DFT results

* gaseous InMe2(nPr), name: dimethyl(propyl)indium: binary-encounter-Bethe (BEB) theory on Hartree-Fock orbitals with an ωB97M-V threshold (remark: not checked against measurements) peak total electron-impact ionization cross section 18.5 Å², electron energy at the peak of the ionization cross section 74 eV
* gaseous Zn(NHMe), name: (methylamido)zinc: binary-encounter-Bethe (BEB) theory on Hartree-Fock orbitals with an ωB97M-V threshold (remark: not checked against measurements; its ionization threshold is unsure) peak total electron-impact ionization cross section 8.50 Å², electron energy at the peak of the ionization cross section 76 eV
* gaseous InH(NMe2)2, name: bis(dimethylamido)hydridoindium: binary-encounter-Bethe (BEB) theory on Hartree-Fock orbitals with an ωB97M-V threshold (remark: not checked against measurements) peak total electron-impact ionization cross section 20.1 Å², electron energy at the peak of the ionization cross section 76 eV
* gaseous TaCl(OH), name: chloro(hydroxo)tantalum: binary-encounter-Bethe (BEB) theory on Hartree-Fock orbitals with an ωB97M-V threshold (remark: not checked against measurements; Hartree-Fock's electronic state may differ from DFT's; a ground state's spin is unsure) peak total electron-impact ionization cross section 10.3 Å², electron energy at the peak of the ionization cross section 69 eV
* gaseous SiCpH2, name: (cyclopentadienyl)dihydridosilicon: binary-encounter-Bethe (BEB) theory on Hartree-Fock orbitals with an ωB97M-V threshold (remark: not checked against measurements) peak total electron-impact ionization cross section 15.0 Å², electron energy at the peak of the ionization cross section 68 eV
* gaseous CoCl2(NH3), name: amminedichlorocobalt: binary-encounter-Bethe (BEB) theory on Hartree-Fock orbitals with an ωB97M-V threshold (remark: not checked against measurements; Hartree-Fock's electronic state may differ from DFT's) peak total electron-impact ionization cross section 12.2 Å², electron energy at the peak of the ionization cross section 76 eV
* gaseous TiI, name: titanium monoiodide: binary-encounter-Bethe (BEB) theory on Hartree-Fock orbitals with an ωB97M-V threshold (remark: not checked against measurements; Hartree-Fock's electronic state may differ from DFT's) peak total electron-impact ionization cross section 10.2 Å², electron energy at the peak of the ionization cross section 49 eV
* gaseous SnMe(NMe2)2, name: bis(dimethylamido)(methyl)tin: binary-encounter-Bethe (BEB) theory on Hartree-Fock orbitals with an ωB97M-V threshold (remark: not checked against measurements; its ionization threshold is unsure) peak total electron-impact ionization cross section 22.6 Å², electron energy at the peak of the ionization cross section 72 eV